First-principles data

Formula & Symmetry & System & Method & Remark & Result & observed \\
\hline
Nb$_6$WMo$_5$ & Immm & (001) slab, d$_{slab}$ = 6.8 Å & DFT (r2SCAN) & - & near-Fermi-level density of states (DOS, window half-width ≈ 0.2 eV) 1.098 states/eV per atom & - \\
BaAu$_2$GaAl & I$\bar{4}$m2 & (100) slab, d$_{slab}$ = 6.7 Å & hybrid DFT (HSE06) & - & near-Fermi-level density of states (DOS, window half-width ≈ 0.2 eV) 0.424 states/eV per atom & - \\
HfNb$_4$WC$_4$ & P$\bar{1}$ & neutral C vacancy defect (next to 1 Hf, 3 Nb and 2 W), 30-atom supercell, elemental reference states & hybrid DFT (HSE06) & doubtful: it includes the strain energy of another functional's geometry & formation enthalpy 1.15 eV & - \\
trigonal LiNbO$_3$ & - & As replacing Li, 1 of 8 replaced & DFT (LDA) & - & theoretical largest spacing between adjacent energy levels near the Fermi level 2.175 eV; theoretical gap between the highest occupied and lowest unoccupied levels 0.000 eV & undoped LiNbO3 (R3c): optical gap = 3.78 eV (single crystal, indirect, non-reduced crystal, optical absorption) \\
ScVFe$_2$ & P4/mmm & (110) slab, d$_{slab}$ = 6.2 Å & PBEsol+SOC & doubtful & near-Fermi-level density of states (DOS, window half-width ≈ 0.2 eV) 1.205 states/eV per atom; maximum spin magnetic moment on a single atom 1.661 μ_B; max. abs. orbital moment on a single atom 0.071 μ_B & - \\
Ca3AuIn3Ge2 & P-62m & (10-10) surface, 6.3 Å film & DFT (PBEsol) & - & near-Fermi-level density of states (DOS, window half-width ≈ 0.2 eV) 0.841 states/eV per atom & - \\
Ta3WRu2 & Imma & (001) surface, 20.1 Å film & DFT (r2SCAN) & - & ⟨d$_{NN}$⟩ 2.700 Å; slab thickness d between the centres of the outermost atoms 17.99 Å; closest atom–atom distance 2.553 Å & - \\
TaV2Ge6 & C222 & - & DFT (r2SCAN) & - & unit cell dimension a 4.870 Å; lattice parameter b 8.377 Å; c 6.623 Å; D$_{calc}$ 8.833 g/cm3; ⟨d$_{NN}$⟩ 2.590 Å; closest atom–atom distance 2.567 Å & - \\
Cs$_2$NaMnH$_6$ & P$\bar{3}$m1 & - & DFT (PBEsol) & - & net spin moment 0.20 μB per atom & - \\
HgAlBSnO6 & R3 & - & RPA@r²SCAN & doubtful: the cell and its end members may not have kept one structure & energy relative to the composition-weighted average of HgB$_2$SnO$_6$ and HgAl$_2$SnO$_6$ in their R$\bar{3}$ forms 156.3 meV atom⁻¹ & - \\
Cd$_2$HgS$_2$Se & Imm2 & (010) slab, d$_{slab}$ = 6.3 Å & PET-MAD-S 1.6 (machine-learned potential) & - & surface energy 0.39 J m⁻² & - \\
IrAl$_3$ & P6$_3$/mmc & Pd replacing Ir, with 12.5% palladium & DFT (r2SCAN) & - & unit cell dimension a 4.277 Å; c 7.744 Å; mean dopant–neighbour distance over the 11 closest atoms 2.684 Å; lattice volume change on a per-atom basis 0.301 % & - \\
Ni$_6$AuZn$_5$ & P2/m & neutral Zn vacancy defect (next to 8 Ni and 4 Zn), 24-atom supercell, elemental reference states & DFT (PBEsol) & - & formation enthalpy 2.33 eV & - \\
A15 V3Pd & Pm-3n & - & DFT (LDA) & - & near-Fermi-level density of states (DOS, window half-width ≈ 0.4 eV) 1.310 states/eV per atom & - \\
kieserite-type H$_2$NiSeO$_5$ & - & - & rSCAN & - & theoretical largest spacing between adjacent energy levels near the Fermi level 2.673 eV; theoretical gap between the highest occupied and lowest unoccupied levels 2.673 eV & - \\
AgCuFe$_2$O$_4$ & P$\bar{6}$m2 & neutral Cu on the Fe site, 32-atom supercell, elemental reference states & hybrid DFT (HSE06) & doubtful: it includes the strain energy of another functional's geometry & formation enthalpy 3.53 eV & - \\